{"formula": "PdAu", "sg": "R3̄m", "case": "(0001)-plane biaxial strain: +2.4%", "xc": "PET-MAD-S 1.6 (machine-learned potential)", "lowest zone-center optical phonon frequency (negative if imaginary) [cm^-1]": 103.6}
{"formula": "Na₂TaNbO₆", "sg": "R3", "case": "uniaxial strain ∥ [0001]: +1.5%", "xc": "TPSS", "calculated band gap [eV]": 2.94}